Simulation summary

Within DFT (PBEsol), Bi on W's site at the 1/2⟨111⟩ edge dislocation in W (Im-3m) (Burgers vector 1/2⟨111⟩, line along ⟨112⟩, glide plane (110), one defect per 7.7 Å of line) is found to have a distance from Bi to its nearest atom (in the bulk) of 2.81 Å and a Löwdin charge of Bi (in the bulk) of 0.05 e. Within optB88-vdW//rev-vdW-DF2, SiI2OC(CH3)(CHC(CH3)(O)) adsorbed on Co/Si-terminated CoSi(100) (remark: the same calculation in rev-vdW-DF2 missed its lab check; an adsorbate has partly split; some starts fell apart, so it may be short-lived) is found to have a formation energy (against CH4(g), H2O(g), SiH4(g), HI(g) and H2(g)) of -0.07 eV. ZrO₂ with the monoclinic P21/c structure and dual cation substitution by Sr (3.12%) and Mo (3.12%) (fully relaxed Zr₃₀SrMoO₆₄ supercell, one special quasi-random structure) was studied in r2SCAN+rVV10, where its effective coordination number of O equals 3.3 and its mean bond length of O equals 2.135 Å. Within transition-state theory on CCSD(T)//PBE0-D3(BJ), the gas-phase reaction BH2(OiPr) → BH2(OH) + propene (remark: not checked against measurements) is found to have a log10 of the high-pressure rate constant in s⁻¹ (200 °C) of -14.8, a log10 of the high-pressure rate constant in s⁻¹ (300 °C) of -9.7 and a log10 of the high-pressure rate constant in s⁻¹ (400 °C) of -6.1. Within optB88-vdW//r2SCAN+rVV10, the reaction [C6H6N]* + MoCl5 → Cl* + [C6H6N]MoCl4 at a full inhibitor layer of aniline (bound by aniline + OH* → C6H6N* + H2O; 2.7 per nm²), less one molecule per cell, on amorphous TiO₂ with 4.1 OH/nm² (1.46 nm² supercell) (remark: not checked against measurements; in the adsorbed product the ligand only bridges to the surface; one patch of a glass that a learned potential made) is found to have a reaction energy (from the separated reactants to the adsorbed products) of -1.81 eV. Within PBE0-D3(BJ), the gas-phase reaction SeCl2 → SeCl + Cl is found to have a Se-Cl distance to the leaving ligand in the reactant of 2.145 Å, a total Wiberg-Mayer bond order to the leaving ligand of 0.96, a relaxed force constant of the bond that breaks of 258 N/m, a Bader charge on the leaving ligand in the reactant of -0.32 e and an electronic dissociation energy to unrelaxed fragments of 263 kJ/mol. Within LAK on r2SCAN geometries, an O atom (bonded to 3 Ga; 3.99 Å from the defect) at an O vacancy (charge 0; the missing O was bonded to 3 Ga; nearest metals Ga at 1.5 Å, Ga at 1.6 Å, Ga at 2.2 Å, Ga at 3.5 Å and Ga at 3.9 Å) in non-crystalline In-Ga oxide of metal composition In:Ga = 1:5 (remark: such values missed their lab check; a learned potential made the glass) is found to have a quadrupole coupling C_Q of ¹⁷O of 4.67 MHz. Within HSE06 on r2SCAN+rVV10 geometries, monoclinic (P21/c) HfO2 with Si on 12.5% of the cation sites, with the dopants filling adjacent cation planes in turn, normal to the polar phase's a axis (stress-free, Hf28Si4O64 cell) (remark: not checked against measurements) is found to have a highest filled level relative to the polar Pca21 phase's (aligned at the anions) of 0.17 eV and a lowest empty level relative to the polar Pca21 phase's (aligned at the anions) of -0.10 eV.